Calculated properties

At the BLYP level, monoclinic Y2Sc3InN6 in P2/m shows a calculated widest gap near the Fermi level of 0.637 eV and a calculated gap between filled and empty levels of 0.637 eV. At the r2SCAN+D3(BJ) level, trigonal Hf4ZrS10 in P-3m1 shows a calculated widest gap near the Fermi level of 1.209 eV and a calculated gap between filled and empty levels of 1.209 eV. According to PBEsol, zinc substituting for gallium (site 3 of 3) in orthorhombic Ga5Al2As7 in Imm2 (1 in 10) has a calculated widest gap near the Fermi level of 0.720 eV and a calculated gap between filled and empty levels of 0.000 eV. At the HSE12 level, germanium substituting for arsenic in orthorhombic Ga4P3As in P2221 (1 in 4) shows a calculated widest gap near the Fermi level of 1.618 eV and a calculated gap between filled and empty levels of 0.000 eV. Experimentally, GaP0.75As0.25 (alloy, F-43m) has a band gap of 2.12 eV (300 K, indirect, single-crystal epitaxial film, optical measurement). At the DD-r2SCANH level, rhombohedral KClF2 in R-3m shows a calculated widest gap near the Fermi level of 8.627 eV and a calculated gap between filled and empty levels of 8.627 eV. At the PBE0 level, a neutral Mg interstitial in MgZnGe3O8 in Cm (26-atom cell) shows a calculated widest gap near the Fermi level of 4.139 eV and a calculated gap between filled and empty levels of 4.139 eV. At the optB88-vdW level, orthorhombic Ca2SnO4 in Pbam shows a calculated widest gap near the Fermi level of 2.940 eV and a calculated gap between filled and empty levels of 2.940 eV. In experiments on it, the band gap is 5.05 eV. According to evGW@r2SCAN, titanium substituting for tin in orthorhombic AgBiSnS4 in Imma (1 in 4) has a calculated widest gap near the Fermi level of 0.709 eV and a calculated gap between filled and empty levels of 0.709 eV. According to HSE06+SOC, tin substituting for rhodium in a sheet of RhSbS3 (1 in 8) (remark: doubtful: the cells may be in different spin or electronic states, so their differences needn't come from the stated change) has a calculated widest gap near the Fermi level of 0.419 eV and a calculated gap between filled and empty levels of 0.419 eV. At the revM06 level, cerium substituting for lanthanum in tetragonal BaLa2ZnS5 in I4/mcm (1 in 8) (remark: doubtful) shows a calculated widest gap near the Fermi level of 3.611 eV and a calculated gap between filled and empty levels of 3.611 eV. At the PBEsol level, rhombohedral RhBO3 in R-3c shows a calculated widest gap near the Fermi level of 1.170 eV and a calculated gap between filled and empty levels of 1.170 eV. At the HSE06 level, antimony substituting for zinc (site 2 of 5) in 15R-ZnS in R3m (20% Sb) shows a calculated widest gap near the Fermi level of 0.445 eV and a calculated gap between filled and empty levels of 0.000 eV. Experiment gives undoped ZnS (phase not stated) a band gap of 3.7 eV (bulk). According to HSE06, palladium substituting for iridium in cubic CsBaIrH6 in F-43m (1 in 8) has a calculated widest gap near the Fermi level of 3.094 eV, a net spin moment of the cell of 1 μB and a largest spin moment on one atom of 0.192 μB. According to HSE06, phosphorus substituting for oxygen (site 3 of 6) in rhombohedral Cd3In2O6 in R3m (5.56% P) has a calculated widest gap near the Fermi level of 0.880 eV, a calculated gap between filled and empty levels of 0.880 eV, a net spin moment of the cell of 1 μB and a largest spin moment on one atom of 0.408 μB. At the HSE06 level, a neutral missing iodine atom (site 1 of 4) in monoclinic Li2MnI5 in Cm (32-atom cell) shows a calculated widest gap near the Fermi level of 2.079 eV, a net spin moment of the cell of 17 μB and a largest spin moment on one atom of 4.496 μB. At the HSE06 level, Lu substituting for La in LaCuO2 in P63/mmc (1 in 8) shows a calculated widest gap near the Fermi level of 3.940 eV and a calculated gap between filled and empty levels of 3.940 eV. At the r2SCANh level, rhombohedral CuInSi2O6 in R3 (remark: doubtful) shows a calculated widest gap near the Fermi level of 1.601 eV. According to r2SCAN, orthorhombic In2STe2 in Fdd2 has a calculated widest gap near the Fermi level of 1.495 eV and a calculated gap between filled and empty levels of 1.495 eV. According to HSE06, monoclinic YScIn2N4 in C2/m has a calculated widest gap near the Fermi level of 2.154 eV and a calculated gap between filled and empty levels of 2.154 eV. According to rMS-RPBEl, tellurium substituting for chlorine in monoclinic CN5H4Cl in Cc (1 in 4) has a calculated widest gap near the Fermi level of 1.322 eV and a calculated gap between filled and empty levels of 0.479 eV. According to DSH, tetragonal MgAl2Se4 in P-42m has a calculated widest gap near the Fermi level of 3.714 eV and a calculated gap between filled and empty levels of 3.714 eV. According to HISS+SOC, N substituting for P (site 3 of 3) in Ga7AlP3As5 in Cm (1 in 6) has a calculated widest gap near the Fermi level of 1.330 eV and a calculated gap between filled and empty levels of 1.330 eV. According to HSE12s, P substituting for Se in BiSeO in I4/mmm (1 in 10) has a calculated widest gap near the Fermi level of 0.577 eV, a calculated gap between filled and empty levels of 0.000 eV, a net spin moment of the cell of 1 μB and a largest spin moment on one atom of 0.204 μB. At the AK13 level, CdZn5S6 in Cm shows a calculated widest gap near the Fermi level of 3.466 eV and a calculated gap between filled and empty levels of 3.466 eV.